BiTiS$_2$ (#13) by r2SCAN -> imaginary part of the interband dielectric function at 3 eV 7.2, imaginary part of the interband dielectric function at 5 eV 7.1
TlNbV$_2$O$_8$ (#62) by r2SCAN+SOC -> band gap E$_g$ including spin-orbit coupling (r2SCAN) 2.81 eV
CsRb$_2$CaF$_5$ (#71) by r2SCAN -> Cs 5p orbital occupancy per atom 5.9, mean energy of the filled cesium 5p states measured from the valence band edge -5.06 eV, Rb 4p orbital occupancy per atom 6.0, mean energy of the filled rubidium 4p states measured from the valence band edge -7.25 eV, F 2p orbital occupancy per atom 5.8, mean energy of the filled fluorine 2p states measured from the valence band edge -0.58 eV
calcium gallate (CaGa$_2$O$_4$) (#33) by r2SCAN -> m$_e$*[001] 0.36 m_e, electron effective mass along a 0.37 m_e, electron effective mass along the b axis 0.40 m_e
CaY5Ag4 (P4/mmm) by r2SCAN -> bare Drude plasma energy 3.36 eV, minimum unscreened ħω_p over polarizations 2.14 eV, lowest plasmon energy 11.15 eV, plasmonic quality factor −ε$_1$/ε$_2$ at 633 nm 0.79, opaque-surface solar absorptance α$_{sol}$ 39 %, luminous transmittance of a 10 nm thick film 51 %
Li$_4$AgCrCl$_8$ (#65) by HSE06 -> theoretical E$_g$ (direct) 3.01 eV
Zr$_2$Au$_3$Zn$_3$ (#160) by r2SCAN -> density of states at the Fermi energy 0.21 per eV per atom
GdCuTeS (#14) by r2SCAN -> unsigned quadrupole coupling constant (QCC) of Cu 9.54 MHz, frequency of the uppermost Cu NQR line 4.86 MHz, zz component of the Te electric-field-gradient tensor in its principal axis system 20.6 ×10²¹ V/m², EFG asymmetry parameter η at the Te site 0.59, zz component of the S electric-field-gradient tensor in its principal axis system 2.97 ×10²¹ V/m², EFG asymmetry parameter η at the S site 0.60